First-principles data

When Cd4HgTe5 (Cm) is calculated with Stillinger-Weber (force field), the compression modulus is 43 GPa.